Computed values

tritin tetranitride (P31c, #159) was studied in PBEsol0, where its calculated widest band gap in the vicinity of the Fermi level equals 2.172 eV and its calculated gap between the highest occupied and lowest unoccupied levels equals 2.172 eV. In experiments on Sn3N4 (γ, spinel, Fd-3m), the band gap is 1.55 eV.

Within HSEsol, cubic perovskite potassium trifluoronickelate is found to have a calculated widest band gap in the vicinity of the Fermi level of 5.962 eV, a calculated gap between the highest occupied and lowest unoccupied levels of 5.962 eV and a max. atomic spin moment ms of 1.737 μB. Experiment gives KNiF3 (Pm-3m) a band gap of 6.2 eV (cubic perovskite, approximate value) and an ordered moment of 2.2 μB (cubic, for Ni, 4.2 K).

CsK3Cl4 (Pm-3m) was studied in r²SCAN, where its calculated widest band gap in the vicinity of the Fermi level equals 5.212 eV and its calculated gap between the highest occupied and lowest unoccupied levels equals 5.212 eV.

Within HSE03, the point defect Va_Fe× in rhombohedral ferric fluoride (R-3c, #167) (cell size N_atoms = 32) (remark: not the ground state) is found to have a calculated widest band gap in the vicinity of the Fermi level of 2.009 eV.

Within PBEsol+D3, the point defect As_O in sinoite (disilicon dinitride oxide) (substituted fraction x = 1/6) is found to have a calculated widest band gap in the vicinity of the Fermi level of 2.827 eV and a calculated gap between the highest occupied and lowest unoccupied levels of 0.728 eV.

WMoS₃Se (Cm, #8) was studied in HSE06, where its calculated widest band gap in the vicinity of the Fermi level equals 1.344 eV and its calculated gap between the highest occupied and lowest unoccupied levels equals 1.344 eV.

B-type scandium sesquioxide (C2/m, #12) was studied in HSE06, where its calculated widest band gap in the vicinity of the Fermi level equals 5.199 eV and its calculated gap between the highest occupied and lowest unoccupied levels equals 5.199 eV. As measured, Sc2O3 (Ia-3) has a band gap of 5.9 eV (single crystal).

Within HSE06@PBE, S substituting for Se in chalcopyrite AgGaSe2 (I-42d) (1 in 16) is found to have a calculated widest band gap in the vicinity of the Fermi level of 1.136 eV and a calculated gap between the highest occupied and lowest unoccupied levels of 1.136 eV. As measured, undoped AgGaSe2 (I-42d) has a band gap of 1.8 eV.